First-principles data

Task: estimate the r2SCAN shifted to the HSE06 gap result for La8Si5ON14 (space group P-1, triclinic).
Answer: threshold energy for direct absorption of 1 per micrometer 3.65 eV, theoretical onset–gap separation (E_onset − E_gap) 0.25 eV, threshold energy for direct absorption of 10 per micrometer 3.96 eV, absorption coefficient at 589 nm from direct transitions 0.00 per μm and η_max of an ideal 0.5 μm thick solar cell (direct transitions only) 0.8 %

Task: estimate the r2SCAN shifted to the HSE06 gap + spin-orbit coupling result for Ag3Bi7S12 (space group C2/m, monoclinic).
Answer: refractive index in the long-wavelength limit 3.91, high-frequency dielectric constant ε_∞ 15.3, refractive index n (λ = 589 nm) 4.47, Δn (long-wavelength limit) 0.314, refractive-index anisotropy at 589 nm 0.955 and threshold energy for direct absorption of 1 per micrometer 0.81 eV

Task: estimate the r2SCAN meta-GGA result for Zr2Cr3Fe (space group Amm2).
Answer: average QTAIM atomic volume of Zr 15.7 Å³, average QTAIM atomic volume of Cr 16.3 Å³ and average QTAIM atomic volume of Fe 16.6 Å³

Task: estimate the r2SCAN+rVV10 result for AgCSO3F3 (space group R-3, rhombohedral).
Answer: average QTAIM atomic volume of Ag 16.8 Å³, average QTAIM atomic volume of C 3.2 Å³, average QTAIM atomic volume of S 5.0 Å³, average QTAIM atomic volume of O 15.5 Å³ and average QTAIM atomic volume of F 15.9 Å³

Q: What does r2SCAN+U give for Cs2Cu(CO3)2 (space group Fdd2, orthorhombic)?
A: The 5p orbital population per Cs atom (occupied states) is 6.0, the cesium 5p band centre (filled states only, valence band top at zero) is -6.72 eV, the 3d orbital population per Cu atom (occupied states) is 9.2, the copper 3d band centre (filled states only, valence band top at zero) is -3.50 eV, the 2p orbital population per C atom (occupied states) is 1.4 and the carbon 2p band centre (filled states only, valence band top at zero) is -6.03 eV.

Q: What does r2SCAN meta-GGA give for K2CdF4 (space group Pbam, orthorhombic)?
A: The hull distance is 0.0 meV per atom, the cohesive energy E_c is 3.67 eV/atom and the calculated density is 3.68 g/cm^3.

Q: What does r2SCAN meta-GGA give for ScPtAl (space group Pnma, orthorhombic)?
A: The B_0 is 136 GPa.

Task: estimate the r2SCAN+U result for NiFeO(PO4) (space group Pnma, orthorhombic).
Answer: shear modulus μ 62.5 GPa, tensile modulus 165 GPa, negative ratio of transverse to axial strain 0.32, calculated density 4.33 g/cm^3, bulk modulus under hydrostatic loading 151 GPa and elastic anisotropy (universal index) 0.71

Task: estimate the r2SCAN meta-GGA result for CoPd3Ge4 (space group Pm, monoclinic).
Answer: elastic stiffness C11 218 GPa, elastic stiffness C12 123 GPa, elastic stiffness C13 93.8 GPa, elastic stiffness C22 152 GPa, elastic stiffness C23 107 GPa and elastic stiffness C33 193 GPa

Task: estimate the r2SCAN meta-GGA result for Cs3La2YO6 (space group C2/m).
Answer: atomic volume 20 Å^3/atom

Task: estimate the r2SCAN meta-GGA result for La3PtGa10 (space group Pmmm, orthorhombic).
Answer: d_NN(Ga–Ga) 2.44 angstrom, closest Pt–Ga contact distance 2.56 angstrom and closest La–Ga contact distance 3.24 angstrom

Q: What does r2SCAN meta-GGA give for ordered Cs1.5K0.5ZnSn (space group Pm, monoclinic)?
A: The hole effective mass along a is 1.2 m₀, the hole effective mass along the b axis is 1.6 m₀ and the m_h* (⊥ ab plane) is 5.6 m₀.

Q: What does r2SCAN meta-GGA give for GeO2 (space group C2/c, monoclinic)?
A: The r2SCAN band gap before spin-orbit correction is 3.94 eV.
Measurements on GeO2 (rutile, P42/mnm) find a band gap of 4.68 eV.

Q: What does r2SCAN meta-GGA give for Pd4GaBi (space group Pmna, orthorhombic)?
A: The DOS at the Fermi level is 0.38 per eV per atom.

Task: estimate the r2SCAN meta-GGA result for RhIr3Ge4 (space group Pm).
Answer: elastic stiffness C44 73.9 GPa, elastic stiffness C55 78.9 GPa, elastic stiffness C66 98.6 GPa, elastic stiffness C15 -1.0 GPa, elastic stiffness C25 -3.0 GPa and elastic stiffness C35 0.2 GPa

Q: What does r2SCAN meta-GGA give for KCuHfSe2S (space group Cmcm)?
A: The effective mass of electrons is 0.59 m₀.

Task: estimate the r2SCAN+rVV10 result for C5H13Cl3N2Zn (space group P21, monoclinic).
Answer: elastic stiffness C46 0.5 GPa

Task: estimate the r2SCAN meta-GGA result for YMg2Zn4 (space group Immm, orthorhombic).
Answer: 4d orbital population per Y atom (occupied states) 2.8, E_F-referenced center of mass of the occupied Y 4d partial DOS -2.08 eV, 3d orbital population per Zn atom (occupied states) 10 and E_F-referenced center of mass of the occupied Zn 3d partial DOS -7.48 eV

Q: What does HSE06 hybrid DFT give for K2Sn(BO3)2 (space group R-3m, rhombohedral)?
A: The theoretical band gap is 4.3 eV.

Q: What does r2SCAN meta-GGA give for La2Pd4Ga5 (space group Fmmm, orthorhombic)?
A: The abs. cross section per particle volume (small sphere in water, 400–700 nm) is 20 μm²/μm³ and the abs. cross section per particle volume (small sphere in water, 700–1350 nm) is 6.1 μm²/μm³.

Q: What does r2SCAN meta-GGA give for Ce3Ru2Au2Si4 (space group Immm, orthorhombic)?
A: The PDOS(E_F) of cerium 5d orbitals per eV per atom of Ce is 0.59, the PDOS(E_F) of cerium 4f orbitals per eV per atom of Ce is 0.83, the PDOS(E_F) of ruthenium 4d orbitals per eV per atom of Ru is 0.32, the PDOS(E_F) of gold 5d orbitals per eV per atom of Au is 0.071 and the PDOS(E_F) of silicon 3p orbitals per eV per atom of Si is 0.19.

Task: estimate the r2SCAN+rVV10 result for Ba4TiBi4 (space group P-43n, cubic).
Answer: 6p orbital population per Bi atom (occupied states) 4.6 and bismuth 6p band centre (filled states only, valence band top at zero) -1.09 eV

Q: What does r2SCAN meta-GGA give for half-Heusler MnCoSb (space group F-43m, cubic)?
A: The local magnetic moment on Mn is 3.68 μ_B, the local magnetic moment on Co is -0.52 μ_B and the local magnetic moment on Sb is -0.05 μ_B.

Task: estimate the r2SCAN meta-GGA result for LaPt3Si (space group I4mm, tetragonal).
Answer: interband contribution to ε_2 at 3 eV 15 and interband contribution to ε_2 at 5 eV 6.9